r²SCAN+rVV10 gives H2O adsorbed on a full inhibitor layer of trimethoxy(propyl)silane (bound by Si(nPr)(OMe)3 → SiC5H13O2* + CH2O* + ½ H2; 2.0 per nm²) on pristine Mo(110) (1.54 nm² supercell) a closest O···Mo contact, O of the molecule to Mo of the surface of 2.30 Å, a closest H···O contact, H of the molecule to O of the surface of 1.78 Å, a percentage elongation of the most stretched O-H bond of the adsorbate of 3 % and a net Bader charge of the adsorbed molecule of -0.02 e.